Computed values

- bare monoclinic HfO2(-111), surface Hf atom (bonded to 6 O, and to N of the adsorbate; 1.0 Å below the adsorbate-free surface's top heavy atom; one of 3 alike) beside the adsorbed product of the step Hf(NEtMe)4 → Hf(NEtMe)3* + NEtMe*, coverage 0.76 per nm²: HSE06 ΔSCF on r²SCAN+rVV10 geometries (remark: its lab check passed, but had no case like this; its calibration, in a metal, may not carry over; the product may have lower forms; less sure for a transition metal in a compound) Hf 4f7/2 binding energy (referenced to the vacuum level of the adsorbate-free surface, calibrated to one measured line) 21.54 eV